crystal & case & functional & remark & mixing energy relative to isostructural W2SnS4Se2 and W2SnTe4Se2 sheets [meV/atom] \\
\hline
S2 Se2 Sn1 Te2 W2 & atomically thin sheet & DFT (r2SCAN) & doubtful & -16.17 \\